Simulation summary

compound	theory	remark	E_segr vs the solute in its ground-state site in bulk Mo (<0 = bound) [eV]
grain-boundary diffusion of W in the Σ9 (114)[1-10] symmetric tilt boundary of bcc Mo	r2SCAN meta-GGA	this method missed its lab check	0.00